DFT results

Bi2Mg (I4/mmm, No. 139) by r²SCAN+rVV10 (remark: elastically unstable) -> D_calc 8.56 g/cm^3
Pt6Mg8Sc (R-3, No. 148) by DFT (r2SCAN) -> ratio of absorption cross-section to particle volume for a small sphere suspended in water at wavelengths of 400 to 700 nm 20 μm²/μm³, ratio of absorption cross-section to particle volume for a small sphere suspended in water at wavelengths of 700 to 1350 nm 5.7 μm²/μm³